First-principles data

Calculations on substitutional Sn on the Bi site in SrBiNO5 (P1, no. 1) (1 of 4 replaced) with DFT (r2SCAN) yield a computed maximum gap around the Fermi energy of 1.127 eV and a computed HOMO-LUMO gap of 1.127 eV. Calculations on N substituting for C (site 3 of 8) in Ti3Si5C8 (Pm) (1 in 16) with DFT (r2SCAN) yield a computed maximum gap around the Fermi energy of 1.319 eV and a computed HOMO-LUMO gap of 0.057 eV.